Computed values

Within transition-state theory on r2SCAN+rVV10, the etch step (*Si)SiCl3 + HCl(g) → *SiH + SiCl4(g) (HCl breaking the last Si-Si back bond; once the site has reacted with 2 HCl) on Si(111) whose top-layer Si atoms each carry one H (surface unit cell of 1.15 nm²) (remark: this method missed its lab check on barriers; a higher saddle may lie on the way; other bonds change too) is found to have a log10 of the gas-surface reaction rate per open site in s⁻¹ at 1 Torr and 25 °C, gas phase as the initial state of -23.0, a log10 of the gas-surface reaction rate per open site in s⁻¹ at 1 Torr and 250 °C, gas phase as the initial state of -11.8, a log10 of the gas-surface reaction rate per open site in s⁻¹ at 1 Torr and 600 °C, gas phase as the initial state of -5.7, a base-10 logarithm of the forward rate constant in s⁻¹ at 25 °C, with the adsorbed state as the initial state of -16.7 and a base-10 logarithm of the forward rate constant in s⁻¹ at 250 °C, with the adsorbed state as the initial state of -4.6.
Mg_Al–V_N in w-aluminium nitride (minimum-energy configuration at every charge state) was studied in DD-r2SCAN (remark: not checked against measurements), where its lowest eigenvalue of the elastic dipole tensor in charge state 0 (positive for lattice expansion) equals 2.3 eV, its P_2 (q = 0), elastic dipole tensor eigenvalue with P_1 ≤ P_2 ≤ P_3 (positive for expansion) equals 4.1 eV and its P_1 in the 0 charge state (elastic dipole principal values ordered P_1 ≥ P_2 ≥ P_3, positive for dilatation of the crystal) equals 4.9 eV.
The removal of one surface atom as HfF4(g) on initially bare monoclinic HfO2(-111), after adsorbing 5.3 HF per nm² (1.31 nm² cell) was studied in RPBE//r2SCAN+rVV10 (remark: not checked against measurements; a rebuilt layer, which a real surface needn't reach; an upper bound), where its minimum removal energy over the sites sampled, any ligands coming from the surface equals 3.92 eV.
V_La–V_O in A-type lanthanum sesquioxide (minimum-energy configuration at every charge state) was studied in HSE06 (remark: not checked against measurements), where its relaxation volume at charge -2, Fermi level at the top of the valence band equals 9.1 Å³ and its relaxation volume for q = -2, E_F at the CBM equals 7.4 Å³.
V_O–V_Si in zircon-type ZrSiO4 (minimum-energy configuration at every charge state) was studied in HSE06 (remark: the supercell may bias an open shell's anisotropy; not checked against measurements), where its biaxial strain coefficient of the formation energy ((001) plane, tensile strain positive) in charge state -3, Fermi energy at the valence-band maximum equals -99 meV/%, its dE_f/dε for uniaxial stress ∥ [100] (ε > 0 in tension, q = -3, E_F = E_VBM, min. over orientations) equals -54 meV/% and its max. dE_f/dε over orientations (uniaxial stress ∥ [100], tensile ε > 0, q = -3, E_F = E_VBM) equals -40 meV/%.
A C atom (bonded to 3 H and N; one of 6 alike) of intact adsorbed HfCp(NMe2)3 on adsorbate-free Ru (0001) facet (0.99 nm⁻² coverage) was studied in r2SCAN ΔSCF on r2SCAN+rVV10 geometries (remark: its lab check passed, but had no case like this), where its C 1s core-level binding energy (CLBE, Fermi-level reference, aligned to one measured peak) equals 285.61 eV.
RuO4/a-InGaZnO4 with 6.9 surface OH groups per nm² (associative (non-dissociative) adsorption at 0.86 nm⁻²) was studied in ωB97M-V//r2SCAN+rVV10 (remark: not checked against measurements; one small patch, and a learned potential made the glass; the surface is metastable, as it has a lower form), where its adsorbate binding energy E_b (more negative = stronger binding) equals -0.74 eV.
an isolated system of one neutral technetium atom and one neutral lead atom (lowest electronic state found, unrestricted calculation) was studied in scalar-relativistic r2SCAN, where its net number of unpaired spins at a separation of 1.5 Å equals 1, its net number of unpaired spins at a separation of 1.6 Å equals 3 and its net number of unpaired spins at a separation of 1.8 Å equals 3.
Within transition-state theory on ωB97M(2)//PBE0-D3(BJ), the gas-phase reaction BiH2(NEtMe) → BiH2(NHMe) + C2H4 (remark: not checked against measurements) is found to have a log10(k∞/s⁻¹) at 200 °C of -14.9, a log10(k∞/s⁻¹) at 300 °C of -10.0 and a log10(k∞/s⁻¹) at 400 °C of -6.5.
Within GGA-PBEsol, an Au(110) substrate with a pseudomorphic Ag coating (remark: the same calculation in r2SCAN+rVV10 missed its lab check on wetting) is found to have an incremental formation energy per atom of layer 1 vs. unstrained bulk metal (negative values indicate wetting) of -0.13 eV, a film growth energy per atom for monolayer 2, referenced to the relaxed bulk metal of 0.04 eV, a film growth energy per atom for monolayer 3, referenced to the relaxed bulk metal of -0.03 eV, a Δγ = (E_ML/sub − E_sub − N E_bulk)/A of -0.18 J/m2, a mean adatom binding energy in the first ML, gas-phase atom reference (positive = bound) of 3.22 eV and a subsurface burial energy of the first monolayer, per atom (negative if burial is favored) of 0.02 eV.
The reaction Si-O + HBr → Si-Br + H-O of one molecule with one Si-O bond in methylated silica glass (SiCOH) with three Si atoms for every two methyl groups (simulation cell Si27C18O45H54) (lowest identified by screening such bonds) was studied in r2SCAN on r2SCAN+rVV10 geometries (remark: the same calculation in r2SCAN+rVV10 missed its lab check on reaction energies; the glass is a bond-switching model), where its net reaction energy E_rxn (reference: molecule in vacuum and empty glass matrix, negative values favorable) equals 0.10 eV.
Within scalar-relativistic CCSD(T), an isolated system of one neutral nitrogen atom and one neutral titanium atom (lowest electronic state found, unrestricted calculation) (remark: unlike r2SCAN's) is found to have a net number of unpaired spins at a separation of 0.8 Å of 1.